{"formula": "oxidative addition reaction Pt(CH₃)₂(CO)₂ + SiH₂Cl₂ → PtH(SiHCl₂)(CH₃)₂(CO)₂ in the gas phase", "xc": "ωB97X-D3(BJ)", "Pt Hirshfeld charge (product) [e]": 0.32}